DFT results

- PbSc2S4 (Fd-3m): r2SCAN+rVV10 formation energy from the elements -1.70 eV atom⁻¹
- RbSrAuTe (P4/mmm): r2SCAN formation energy from the elements -1.07 eV atom⁻¹
- Zn4In3Ga3As6Te4 (P1): r2SCAN+rVV10 formation energy from the elements -0.41 eV atom⁻¹
- KLa₂GaSe₅ (I4/mcm): HSE06 formation energy from the elements -1.69 eV atom⁻¹